At the mBEEF level, a (100)-oriented surface of AuNb4 (C2/m) (20.2 Å film) shows an electronic density of states near the Fermi level (within about 0.2 eV) of 1.027 states/eV per atom.
According to r2SCAN meta-GGA, a (11-20)-oriented surface of VMoCr2N4 (P-6m2) (5.5 Å film) has an electronic density of states near the Fermi level (within about 0.2 eV) of 0.689 states/eV per atom.
According to r2SCAN+rVV10, a (10-10)-oriented surface of Mn6Ge2P (P-62m) (10.9 Å film) has an electronic density of states near the Fermi level (within about 0.2 eV) of 0.380 states/eV per atom, a spin polarization near the Fermi level of -22.92 % and a maximum spin magnetic moment on a single atom of 3.750 Bohr magnetons.
According to r2SCAN meta-GGA, the (100) surface of Ti2Co2Pd (P4/mbm) (10.1 Å film) has an electronic density of states near the Fermi level (within about 0.2 eV) of 0.955 states/eV per atom.
At the DFT-LDA level, a (110)-oriented surface of InCoIrHf (F-43m) (4.5 Å film) (remark: doubtful) shows an electronic density of states near the Fermi level (within about 0.2 eV) of 0.540 states/eV per atom.
According to DFT (PBEsol), a (10-10)-oriented surface of Al4CoRh2Ir (R-3m) (4.8 Å film) (remark: doubtful: this method may have relaxed the cell to another structure than the given one) has an electronic density of states near the Fermi level (within about 0.2 eV) of 0.578 states/eV per atom, a spin polarization near the Fermi level of -9.79 % and a maximum spin magnetic moment on a single atom of 0.707 Bohr magnetons.
According to DFT (PBEsol), the (101) surface of VCo4Al5 (P4/mmm) (8.3 Å film) has an electronic density of states near the Fermi level (within about 0.2 eV) of 0.753 states/eV per atom, a spin polarization near the Fermi level of -21.96 % and a maximum spin magnetic moment on a single atom of 1.393 Bohr magnetons.
At the BEEF-vdW level, the (100) surface of ZrAu2 (I4/mmm) (7.1 Å film) shows an electronic density of states near the Fermi level (within about 0.2 eV) of 0.932 states/eV per atom.